Computed values

- Si–N bond-breaking reaction between HF and Si(OH)₃-NHSiF₃ (silicon nitride in the cluster approximation) under aqueous conditions, 3 additional explicit H₂O, etchant at 1 mol L⁻¹, associative reaction path: ωB97M-V/SMD//B3LYP-D4 (remark: this method missed its lab check; ωB97M-V's Si-N barriers are far below those from measured etch rates) gas-phase electronic part of the Gibbs energy barrier at 25 °C -6.4 kJ/mol, continuum solvation part of the Gibbs energy barrier at 25 °C -6.1 kJ/mol, zero-point part of the Gibbs energy barrier at 25 °C 12.7 kJ/mol, thermal enthalpy part of the Gibbs energy barrier at 25 °C -3.7 kJ/mol, entropic (-TΔS) part of the Gibbs energy barrier at 25 °C 60.0 kJ/mol
- gas-phase dissociation Mn(EtCp) → Mn + EtCp: CCSD(T)//ωB97X-D3(BJ) (remark: not checked against measurements) bond dissociation energy at 0 K 2.50 eV
- amorphous In-Ga oxide (In:Ga = 3:1), O atom (bonded to 2 In and 1 Ga; to 3 In and 1 Ga without the defect; 2.32 Å from the defect) at an O vacancy (charge +2; the missing O was bonded to 1 In and 2 Ga; nearest metals Ga at 2.0 Å, Ga at 2.1 Å, In at 2.2 Å, Ga at 3.2 Å and In at 3.2 Å): LAK on r2SCAN geometries (remark: such values missed their lab check; a learned potential made the glass; the sign means little, as η is near 1) quadrupole coupling C_Q of ¹⁷O 3.85 MHz
- Si(110), with one H on each top Si atom versus amorphous SiO2 with 4.1 OH per nm², initial uptake of (tert-butyl)phosphine with no inhibitor, precursor supplied at 10 Pa: transition-state theory on HSE06-D3(BJ)//r2SCAN+rVV10 (no better than guessing on published processes) (remark: r2SCAN+rVV10 missed its lab check on sticking probabilities; first steps on ideal surfaces, not a film's selectivity; one patch of a glass that a learned potential made; the limits are for a further step that takes 1 s or no time; the slab has a lower form; this approach missed its lab check on selectivity; uptake on SiO2 may be too low) lower limit of log10 of the uptake rate on H-terminated Si(110) over that on SiO2 (400 °C) 2.6, lower limit of log10 of the uptake rate on H-terminated Si(110) over that on SiO2 (500 °C) 2.5, lower limit of log10 of the uptake rate on H-terminated Si(110) over that on SiO2 (600 °C) 2.4, upper limit of log10 of the uptake rate on H-terminated Si(110) over that on SiO2 (400 °C) 7.5, upper limit of log10 of the uptake rate on H-terminated Si(110) over that on SiO2 (500 °C) 6.7, upper limit of log10 of the uptake rate on H-terminated Si(110) over that on SiO2 (600 °C) 6.1
- bare monoclinic HfO₂(1̄11) substrate, ordered monolayer of the sulfonic acid C4H10O3S (R-SO3H → RSO3* + H*, R = butyl, H* on a surface anion): rev-vdW-DF2 (remark: not checked against measurements; a small difference, which magnifies errors) reaction energy per added molecule (on going from 2.29 to 4.58 per nm², negative if favourable) -1.8 eV
- amorphous SiO2 with 4.1 OH per nm², reaction Mo(CO)6 → Mo(CO)5* + CO at a full inhibitor layer of HCOOH (bound by HCOOH + OH* → CHO2* + H2O; 4.1 per nm²), 1.45 nm² cell: optB88-vdW//r2SCAN+rVV10 (remark: not checked against measurements; an unconfirmed saddle; one patch of a glass that a learned potential made; the slab has a lower form) transition-state energy (relative to the separated reactants) 0.71 eV, activation barrier (from the adsorbed state) 1.41 eV, shift of the transition-state energy by the inhibitor (inhibited less uninhibited surface, each at its best site) 0.57 eV
- L12 Cu₃Au (Pm3̄m), (001)-oriented single crystal, current direction [100], completely diffuse boundary scattering at the surfaces: r2SCAN + a Boltzmann size-effect model (remark: not checked against measurements; its bulk resistivity comes from a calculation that missed its lab check) thin-film resistivity at 295 K (5 nm thick) 9.14 μΩ cm, thin-film resistivity at 295 K (10 nm thick) 6.66 μΩ cm, thin-film resistivity at 295 K (20 nm thick) 5.05 μΩ cm
- bare TiSi₂ (001) substrate (C54 phase), surface Ti atom (bonded to 8 Si, and to N of the adsorbate; level with the adsorbate-free surface's top heavy atom) beside intact adsorbed N2H4, adsorbed at an areal density of 0.64/nm²: r2SCAN on r2SCAN+rVV10 geometries (remark: the thin slab distorts; the surface is metastable, as it has a lower form) Bader charge of Ti (ground state) 1.33 e, Bader charge of Ti (with the core hole, counting its charge) 0.93 e